{"compound": "Cu10 Mg1 Sr1", "space_group": "#47", "system": "point defect Va_Cu (q = 0) (site 3 of 5), 24 atoms per supercell", "method": "hybrid DFT (HSE06)", "density of states within about 0.4 eV of the Fermi level [states/eV per atom]": 0.266}
{"compound": "Hf3Te2", "space_group": "I4/mmm", "system": "Cu substituting for Hf (13-fold site), 1 in 15", "method": "hybrid DFT (HSE06)", "density of states within about 0.4 eV of the Fermi level [states/eV per atom]": 0.408}
{"compound": "Ag4 Se5 Sn1", "space_group": "#87", "method": "DFT-LDA", "density of states within about 0.4 eV of the Fermi level [states/eV per atom]": 0.450}
{"compound": "AlB2-type zirconium boride", "system": "point defect Pb_Zr, 1 out of 8", "method": "hybrid DFT (HSE06)", "density of states within about 0.4 eV of the Fermi level [states/eV per atom]": 0.122}
{"compound": "CrMnRh4Al2", "space_group": "P4/mmm", "system": "Ni substituting for Cr, 1 in 4", "method": "DFT (r2SCAN)", "density of states within about 0.4 eV of the Fermi level [states/eV per atom]": 0.426, "spin polarisation near the Fermi level [%]": 54.99, "net spin moment of the cell [μB]": 28.17, "largest spin moment on one atom [μB]": 3.933}
{"compound": "Cu4 Na1 S2 Se2", "space_group": "#156", "method": "SCAN", "density of states within about 0.4 eV of the Fermi level [states/eV per atom]": 0.276}
{"compound": "Mo2 Ta2 W3", "space_group": "#12", "system": "point defect N_i (q = 0), 28 atoms per supercell", "method": "hybrid DFT (HSE06)", "density of states within about 0.4 eV of the Fermi level [states/eV per atom]": 0.391}
{"compound": "D022 VAl3", "space_group": "I4/mmm", "system": "Ag substituting for V, 1 in 9", "method": "r²SCAN+D3(BJ)-ATM", "density of states within about 0.4 eV of the Fermi level [states/eV per atom]": 0.265}
{"compound": "Si3 Ti1 W1 Zr3", "space_group": "#188", "method": "hybrid DFT (HSE06)", "density of states within about 0.4 eV of the Fermi level [states/eV per atom]": 0.456}
{"compound": "Ag2SnSb", "space_group": "P21/m", "system": "neutral H interstitial, 32-atom cell", "method": "r²SCAN+SOC", "density of states within about 0.4 eV of the Fermi level [states/eV per atom]": 0.344}
{"compound": "MgSc3Ru2", "space_group": "P4/mmm", "system": "Pt substituting for Ru, 1 in 8", "method": "hybrid DFT (HSE06)", "density of states within about 0.4 eV of the Fermi level [states/eV per atom]": 0.401}
{"compound": "Fe3PbGe2", "space_group": "P6/mmm", "method": "DFT (PBEsol)", "density of states within about 0.4 eV of the Fermi level [states/eV per atom]": 1.073, "spin polarisation near the Fermi level [%]": -50.70, "largest spin moment on one atom [μB]": 1.244}
{"compound": "La2 Rh4 Sb3 Zr1", "space_group": "#115", "system": "point defect Zr_Rh (q = 0) (site 3 of 3), 30 atoms per supercell", "method": "DFT (PBEsol)", "density of states within about 0.4 eV of the Fermi level [states/eV per atom]": 0.770}
{"compound": "Ir2 Pt1 Zr1", "space_group": "#123", "method": "vdW-DF", "density of states within about 0.4 eV of the Fermi level [states/eV per atom]": 0.568}
{"compound": "Zr2InGa2", "space_group": "P4/mbm", "system": "neutral Zr interstitial, 30-atom cell", "method": "r²SCAN+SOC", "density of states within about 0.4 eV of the Fermi level [states/eV per atom]": 0.491}
{"compound": "Ti5Te8", "space_group": "C2/m", "method": "optB86b-vdW", "density of states within about 0.4 eV of the Fermi level [states/eV per atom]": 0.842}
{"compound": "Ag1 Mg1 Sc4 Zn2", "space_group": "#166", "method": "hybrid DFT (HSE06)", "density of states within about 0.4 eV of the Fermi level [states/eV per atom]": 0.567}
{"compound": "HfMoCN", "space_group": "P31m", "system": "W substituting for Mo (3-fold site), 1 in 9", "method": "hybrid DFT (HSE06)", "density of states within about 0.4 eV of the Fermi level [states/eV per atom]": 0.316}
{"compound": "NiAlCu3", "space_group": "Cm", "method": "DFT (PBEsol)", "density of states within about 0.4 eV of the Fermi level [states/eV per atom]": 0.473}
{"compound": "hexagonal MnCoGe", "space_group": "P63/mmc", "system": "Bi substituting for Mn, 1 in 12", "method": "DFT (PBEsol)", "remark": "doubtful: it relaxed to a cell whose proportions differ from the given one's by over 8%", "density of states within about 0.4 eV of the Fermi level [states/eV per atom]": 0.824, "spin polarisation near the Fermi level [%]": -10.82, "net spin moment of the cell [μB]": 30.29, "largest spin moment on one atom [μB]": 2.900}
{"compound": "CaAgAl6", "space_group": "P4/mmm", "system": "neutral Al vacancy (5-fold site), 32-atom cell", "method": "DFT-LDA", "density of states within about 0.4 eV of the Fermi level [states/eV per atom]": 0.292}
{"compound": "Ni9 Sn2 W1", "space_group": "#123", "system": "point defect Cd_Sn, 1 out of 8", "method": "DFT-LDA", "density of states within about 0.4 eV of the Fermi level [states/eV per atom]": 0.743}
{"compound": "Fe2 Ge1 P1 Y1", "space_group": "#107", "method": "r²SCAN+SOC", "density of states within about 0.4 eV of the Fermi level [states/eV per atom]": 0.596}
{"compound": "Mo9 Ni1 Si6", "space_group": "#5", "system": "point defect Va_Mo (q = 0) (6-fold site), 32 atoms per supercell", "method": "DFT-LDA", "density of states within about 0.4 eV of the Fermi level [states/eV per atom]": 0.552}
{"compound": "Al2 Cu1 Ni3", "space_group": "#65", "system": "point defect Va_Al (q = 0), 36 atoms per supercell", "method": "HISS", "density of states within about 0.4 eV of the Fermi level [states/eV per atom]": 0.279}
{"compound": "Pd1 Pt1 Si2", "space_group": "#31", "method": "r²SCAN+rVV10+SOC", "density of states within about 0.4 eV of the Fermi level [states/eV per atom]": 0.252, "energy of mixing from PtSi and PdSi in the Pnma structure [meV/atom]": -13.30}
{"compound": "In5 Zn2 Zr4", "space_group": "#10", "system": "point defect Zn_i (q = 0), 33 atoms per supercell", "method": "DFT (r2SCAN)", "density of states within about 0.4 eV of the Fermi level [states/eV per atom]": 0.344}
{"compound": "Au1 Cd1 Cs2 O1", "space_group": "#2", "system": "point defect Va_Cs (q = 0) (3-fold site), 30 atoms per supercell", "method": "optB88-vdW", "density of states within about 0.4 eV of the Fermi level [states/eV per atom]": 0.165}
{"compound": "Al6 Cu2 Mo1", "space_group": "#164", "system": "point defect Cu_Mo (q = 0), 36 atoms per supercell", "method": "DFT (r2SCAN)", "density of states within about 0.4 eV of the Fermi level [states/eV per atom]": 0.362}
{"compound": "In2 Se4 Sn1 Y1", "space_group": "#10", "method": "HISS", "density of states within about 0.4 eV of the Fermi level [states/eV per atom]": 0.247}
{"compound": "P1 Sn3 Zr5", "space_group": "#193", "system": "point defect Sb_Sn, 1 out of 12", "method": "DFT-LDA", "density of states within about 0.4 eV of the Fermi level [states/eV per atom]": 0.510}
{"compound": "Ge2 Ru1 Zr2", "space_group": "#127", "method": "HSE12s", "density of states within about 0.4 eV of the Fermi level [states/eV per atom]": 0.297}